Calculated properties

According to HSE06 on r²SCAN+rVV10 geometries, polar orthorhombic (Pca21) Hf0.5Zr0.5O2 with Mg on 3.12% of the cation sites and compensating vacancies on 1.56% of the O sites ((111) film at 0% biaxial strain, one quasi-random Zr16Hf15MgO63 cell, uniform polarization reversal with the polar and spacer layers swapping roles) has a computed VBM–CBM gap (at the transition state) of 5.52 eV. At the HSE06 on r²SCAN+rVV10 geometries level, rutile TiO2 with 2 Ti replaced by Al and 1 oxygen vacancy in a supercell of 8 formula units (lowest arrangement found, (101) film strained 50% of the way to the lattice of SnO2, space group P1) (remark: not checked against measurements) shows a computed VBM–CBM gap of 3.77 eV. At the HSE06 level, monoclinic (P21/c) HfO2 with La on 6.25% of the cation sites and Nb on 6.25% of the cation sites (stress-free, one quasi-random Hf28La2Nb2O64 cell) (remark: not checked against measurements) shows a computed VBM–CBM gap (counting any defect levels) of 4.61 eV. At the r²SCAN+rVV10 level, the rutile polymorph of TiO2 ((001) film at 50% of the full misfit strain on IrO2, space group P42/mnm) (remark: not checked against measurements) shows a computed VBM–CBM gap of 2.22 eV. According to r²SCAN+rVV10, Ti-doped tetragonal Hf0.5Zr0.5O2 (P42/nmc) with 9.38% of the cation sites substituted (cell and ions relaxed to zero stress, single Zr15Hf14Ti3O64 SQS cell) (remark: not checked against measurements) has a computed VBM–CBM gap (counting any defect levels) of 3.75 eV. At the LDA level, dysprosium-doped tetragonal Hf0.5Zr0.5O2 (space group P42/nmc) with Dy on 18.8% of its cation sites and compensating vacancies on 4.69% of its O sites (cell and ions relaxed to zero stress, single Hf13Zr13Dy6O61 SQS cell) (remark: not checked against measurements; the tetragonal cell is distorted, and is tetragonal only on average; nearer to cubic than to tetragonal; 4f levels left out) shows a computed VBM–CBM gap (counting any defect levels) of 3.88 eV. According to DD-PBE0 on r²SCAN+rVV10 geometries, perovskite CaZrO3 ((001) film at +1% biaxial strain, space group P21/m) (remark: not checked against measurements) has a computed VBM–CBM gap of 6.08 eV. According to HSE06 on r²SCAN+rVV10 geometries, the perovskite phase of SrSnO3 ((110) thin film at a biaxial misfit strain of 0%, Pnma symmetry) (remark: not checked against measurements; functionals give different space groups) has a computed VBM–CBM gap of 3.63 eV. According to HSE06 on r²SCAN+rVV10 geometries, rutile TiO2 with 1 Ti replaced by Mg and 1 oxygen vacancy in a supercell of 8 formula units (lowest-energy configuration found, (101) film coherently strained to IrO2, space group P1) (remark: not checked against measurements; for one orientation of the dopants) has a computed VBM–CBM gap of 3.77 eV. At the HSE06 on r²SCAN+rVV10 geometries level, zincblende GaN with 16.7% La cation substitution (cell and ions relaxed to zero stress, single Ga40La8N48 SQS cell) (remark: this method missed its lab check) shows a computed VBM–CBM gap (counting any defect levels) of 2.55 eV. At the HSE06 on r²SCAN+rVV10 geometries level, rutile TiO2 with 2 Ti replaced by Al and 1 oxygen vacancy in a supercell of 8 formula units (lowest-energy configuration found, (101) film under 0% biaxial strain, space group Cm) (remark: not checked against measurements) shows a computed VBM–CBM gap of 3.80 eV. According to HSE06 on r²SCAN+rVV10 geometries, lutetium-doped wurtzite Al0.67Sc0.33N (12.5% of cation sites) (zero stress, one Al26Sc16Lu6N48 SQS supercell, best unconstrained minimum-energy path found for switching 48 f.u.) has a computed VBM–CBM gap (at the transition state) of 2.94 eV.